Simulation summary

alpha-diantimony trioxide, under biaxial strain of -0.5% in the (001) plane by DFT-LDA (remark: doubtful) => hole effective mass (harmonic mean over directions) 1.722 m_0
tetragonal VMnAs in P4/nmm by DFT (PBEsol) (remark: doubtful) => near-Fermi-level density of states (DOS, window half-width ≈ 0.2 eV) 1.037 states/eV per atom